DFT results

rev-vdW-DF2//r2SCAN+rVV10 run on amorphous HfO2 with 6.7 OH per 100 Å² of surface, reaction O-H* + Y(MeCp)3 → O-Y(MeCp)2* + MeCpH (Y(MeCp)3 = tris(methylcyclopentadienyl)yttrium) at a full inhibitor layer of butanethiol (bound by BuSH + OH* → C4H9S* + H2O; 3.3 per nm²), less one molecule per cell,, 1.19 nm² surface unit cell (remark: not checked against measurements; one patch of a glass that a learned potential made) finished: reaction energy (from the separated reactants to the adsorbed products) = -1.05 eV
r2SCAN+rVV10 run on clean TiN (100) facet, reaction AlHMe2 → C2H6Al* + H* (by C-H scission, on the surface's metal atoms; AlHMe2 = hydridodimethylaluminium) at a full inhibitor layer of butanethiol (bound by BuSH → C4H9S* + ½ H2; 5.6 per nm²), 1.78 nm² surface unit cell (remark: not checked against measurements; other bonds change too; the inhibitors move aside, over an unknown barrier; the reference layer relaxed to a lower form) finished: reaction energy (from the separated reactants to the adsorbed products) = 0.92 eV